Computed values

Within PBE, As<sub>3</sub>Ga<sub>2</sub>In<sub>2</sub>Sb (Pm, #6) is found to have an excess enthalpy over a mechanical mixture of R3m InGaSb<sub>2</sub> and R3m InGaAs<sub>2</sub> of 21.10 meV/atom.
In3Ga3SbAs5 (Cm) was studied in LDA, where its excess enthalpy over a mechanical mixture of R3m InGaSb<sub>2</sub> and R3m InGaAs<sub>2</sub> equals -4.935 meV/atom.
AsGaInSb (Pm, #6) was studied in PET-MAD-S 1.6 (machine-learned potential), where its excess enthalpy over a mechanical mixture of R3m InGaSb<sub>2</sub> and R3m InGaAs<sub>2</sub> equals 25.08 meV/atom.